Calculated properties

Se (P3121) by GGA-PBE (remark: doubtful: it relaxed to a cell whose proportions differ from the given one's by over 8%) → bulk modulus 9 GPa [experiment: bulk modulus = 8.3 GPa (298 K)]
trigonal HfSSe (P3m1), biaxial ε_∥ = +1%, (0001) plane by vdW-DF (remark: without LO-TO splitting) → top optical phonon 284 cm⁻¹
trigonal YGaAl₂N₄ (P3m1), -1% strain applied along the [0001] axis by GGA-PBE → mean transverse strain 0.268 %
monoclinic Ni₂Cu₃Al₃ (C2/m), biaxial ε_∥ = -1.5%, (010) plane by DFT-LDA → volume 11.5 Å³ per atom